{"compound": "Pb₇Bi₄Te₁₁Se₂", "space_group": "P-1, #2", "system": "temperature: 600, bands: hse06, doping: 19", "method": "Boltzmann transport at a constant relaxation time (r2SCAN's bands fitted to HSE06's, with spin-orbit coupling)", "Seebeck coefficient with 10¹⁹ electrons per cm³ at 600 K from the bands alone [μV/K]": -348, "conductivity mass with 10¹⁹ electrons per cm³ at 600 K [mₑ]": 0.27, "complexity factor with 10¹⁹ electrons per cm³ at 600 K": 4.7, "peak power factor with electrons at 600 K for 10 fs [μW/(cm K²)]": 27.9, "peak power factor with electrons at 600 K for 10 fs along the best axis [μW/(cm K²)]": 34.7, "ratio of the best axis's peak power factor with electrons at 600 K to the worst axis's at that doping": 1.5}